Simulation summary

We ran SevenNet-l3i5 (machine-learned potential) on orthorhombic BaCa2Ni3Sn3Ge6 (Fmm2, #42) and found that its cell volume per atom is 21.2 A^3/atom.